SnHfLaNaO6 [No. 82] by DFT (r2SCAN) (remark: doubtful) → directionally averaged hole effective mass (harmonic mean) 1.758 mₑ